{"formula": "AlAgTe2", "sg": "P-4m2, no. 115", "xc": "HSE06 hybrid DFT", "theoretical band gap [eV]": 1.5, "measured": "AlAgTe2 (I-42d): band gap 2.27 eV"}
{"formula": "Pb2Ge3Te5", "sg": "R3m, no. 160", "xc": "HSE06 hybrid DFT", "theoretical band gap [eV]": 1.0}
{"formula": "Ga2OCl4", "sg": "P-1, no. 2", "xc": "HSE06 hybrid DFT", "theoretical band gap [eV]": 4.6}
{"formula": "AlSiS3", "sg": "R-3, no. 148", "xc": "HSE06+D3", "theoretical band gap [eV]": 3.4}
{"formula": "KBa2GaO4", "sg": "Pnma", "xc": "HSE06 hybrid DFT", "theoretical band gap [eV]": 5.0}
{"formula": "Y2Sn2O5S2", "sg": "I4/mmm", "xc": "HSE06 hybrid DFT", "theoretical band gap [eV]": 2.0}
{"formula": "BeZnS2", "sg": "P-4m2, no. 115", "xc": "r2SCAN meta-GGA", "theoretical band gap [eV]": 3.5}
{"formula": "ZnSi2Se", "sg": "R3m, no. 160", "xc": "DD-r²SCANH with spin-orbit coupling", "theoretical band gap [eV]": 1.6}
{"formula": "Cu3TaPo4", "sg": "P-42m, no. 111", "xc": "HSE06 hybrid DFT", "theoretical band gap [eV]": 0.6}
{"formula": "Ti6CoLaSr17Ge2O36", "sg": "I4mm, no. 107", "xc": "DD-r²SCANH with spin-orbit coupling", "theoretical band gap [eV]": 3.4}
{"formula": "LiNbO3-type TiZnO3", "xc": "HSEsol", "theoretical band gap [eV]": 4.6, "measured": "TiZnO3 (R-3): band gap 3.1 eV"}
{"formula": "3R-TaS2", "sg": "R3m, no. 160", "xc": "vdW-DF-cx", "theoretical band gap [eV]": 0.0}
{"formula": "Zn2TlK3Si2Te8", "sg": "P222, no. 16", "xc": "HSE06 hybrid DFT", "theoretical band gap [eV]": 1.9}
{"formula": "Sn3LaSiP3S12", "sg": "P1, no. 1", "xc": "HSE06 hybrid DFT", "theoretical band gap [eV]": 2.6}
{"formula": "SnGa2ZnAs4", "sg": "I-42m, no. 121", "xc": "HSE06 hybrid DFT", "theoretical band gap [eV]": 1.0}
{"formula": "HgGe5Si2SbAs", "sg": "P3m1, no. 156", "xc": "r2SCAN meta-GGA", "theoretical band gap [eV]": 0.3}